[r2SCAN meta-GGA] Nb₇B₄C₄ (Immm, No. 71): L* = 80, colour parameter a* = -1, b* = 3, chroma (C*ab) = 3
[r2SCAN meta-GGA] Pt₇Ga (Fm-3m, No. 225): L* = 86, colour parameter a* = 0.00, b* = 4, chroma (C*ab) = 4
[r2SCAN meta-GGA] La₃Ga₄Ge₄ (P2/m, No. 10): L* = 76, colour parameter a* = 0.00, b* = -1, chroma (C*ab) = 1
[r2SCAN meta-GGA] Nb₂Pd₈In (C2/m, No. 12): L* = 80, colour parameter a* = 1, b* = 1, chroma (C*ab) = 1
[r2SCAN meta-GGA] VNiB₂ (Pnma, No. 62): L* = 76, colour parameter a* = 0.00, b* = 3, chroma (C*ab) = 3
[r2SCAN meta-GGA] La₂YAg₅ (I4/mmm, No. 139): L* = 79, colour parameter a* = 0.00, b* = 10, chroma (C*ab) = 10
[r2SCAN meta-GGA] RbNaN₄ (I4₁/amd, No. 141): L* = 73, colour parameter a* = 7, b* = 102, chroma (C*ab) = 102
[r2SCAN meta-GGA] Ba₄YCu₃O₉ (Pm-3n, No. 223): L* = 34, colour parameter a* = 0.00, b* = -12, chroma (C*ab) = 12
[r2SCAN meta-GGA] FeRh₄Zn₂Ga (P4/mmm, No. 123): L* = 79, colour parameter a* = -1, b* = -1, chroma (C*ab) = 1
[r2SCAN meta-GGA] Pt₂ZnIn (P4/mmm, No. 123): L* = 72, colour parameter a* = 6, b* = -3, chroma (C*ab) = 6
[r2SCAN meta-GGA] Ni₂₁SnB₂₀ (Pm-3m, No. 221): L* = 74, colour parameter a* = 5, b* = 4, chroma (C*ab) = 6
[r2SCAN meta-GGA] Fe₃Co (P4/nmm, No. 129): L* = 78, colour parameter a* = 0.00, b* = 2, chroma (C*ab) = 2